Computed values

compound & system & method & remark & result \\
\hline
N DB with three Ga back bonds near the Si$_{3}$N$_{4}$/GaN interfaces on the polar faces & 1.0 Å into the GaN from interface 2, the N face, (000-1), of GaN against Si3N4 & HSE06 & one site in one model; this method failed its lab check on Si and SiC & transition level above valence band of GaN (0/-1) 1.38 eV \\
gadolinium- and scandium-doped Pca2_1 HfO2 with the two dopants on 6.25% and 6.25% of the cation sites respectively and 3.12% of the O sites vacant for charge compensation & 0 GPa, Hf28Gd2Sc2O62 quasirandom supercell, single configuration & LDA & not checked against measurements & Hill bulk modulus 226 GPa; Hill shear modulus 101 GPa \\
amorphous ternary oxide containing indium and zinc in a mole ratio of 5 to 1 & O atom (bonded to 3 In; 3.21 Å from the defect) at an O vacancy holding one H (charge +1; as H on metal; the missing O was bonded to 4 In; nearest metals In at 2.2 Å, In at 2.3 Å, In at 2.5 Å, In at 2.7 Å and Zn at 2.9 Å) & r²SCAN & not checked against measurements; a learned potential made the glass; without the cell's charged background, about 0.2 eV higher per unit of positive charge; with the core hole its sign may differ & initial-state O 1s binding-energy shift (relative to its element's mean in the defect-free film) -0.05 eV; initial-state O 1s binding-energy shift (relative to the same atom without the defect) 0.01 eV \\
amorphous InGaZnO_x (In/Ga/Zn molar ratio 2/3/1) & O atom (bonded to 1 In, 2 Ga and 1 Zn; 3.40 Å from the defect) at interstitial H (charge +1; as a hydroxyl; nearest metals Ga at 2.6 Å, In at 2.6 Å, Ga at 2.7 Å, In at 2.8 Å and In at 3.0 Å) & r²SCAN & not checked against measurements; a learned potential made the glass; without the cell's charged background, about 0.2 eV higher per unit of positive charge; with the core hole its sign may differ & initial-state O 1s binding-energy shift (relative to its element's mean in the defect-free film) 0.47 eV; initial-state O 1s binding-energy shift (relative to the same atom without the defect) 0.06 eV \\